Computed values

With r²SCAN, we obtain for the (302) surface of Ca3MgNi8O16 (Pm) a surface energy per unit area of 1.39 J m-2. With r²SCAN, we obtain for the (1 1 0) facet of Nb2Ni (I4/mcm, no. 140) (NM calculation) a surface energy per unit area of 2.58 J m-2. With r²SCAN+rVV10, we obtain for the (2 0 1) facet of Ba3SnS (Pnma, no. 62) (remark: may be polar) a surface energy per unit area of 0.60 J m-2. With r²SCAN+rVV10, we obtain for the (1 3 1) facet of BeCl2 (beryllium dichloride) (Cmce, no. 64) (remark: perhaps lowered by a distortion) a surface energy per unit area of 0.21 J m-2. Calculations on the (1 0 -1) facet of KNaAl2Sb8 (Pm, no. 6) with r²SCAN+rVV10 (remark: may be polar) yield a surface energy per unit area of 0.51 J m-2. Calculations on the (0 5 1) facet of Li10Au3Zn4GaAl2As10 (C222, no. 21) with r²SCAN yield a surface energy per unit area of 0.47 J m-2. With r²SCAN, we obtain for the (1 0 -2) facet of MnFe3Ga (P21/m, no. 11) a surface energy per unit area of 1.98 J m-2. Calculations on the (2 0 1) facet of MnRuSn (Pnma, no. 62) with r²SCAN yield a surface energy per unit area of 1.28 J m-2. Calculations on the (001) surface of YZr2N3 (P4/mmm) with r²SCAN yield a surface energy per unit area of 1.03 J m-2. Calculations on the (1 4 1) facet of BeGa4S7 (Imm2, no. 44) with r²SCAN yield a surface energy per unit area of 0.56 J m-2. Calculations on the (0001) facet of Cs2NaNi3RhTe6 (R-3m, no. 166) (NM calculation) with r²SCAN+rVV10 (remark: may be polar) yield a surface energy per unit area of 0.40 J m-2. With r²SCAN, we obtain for the (3 1 0) facet of Rb3TbF6 (I4/mmm, no. 139) (remark: perhaps lowered by a distortion) a surface energy per unit area of 0.12 J m-2.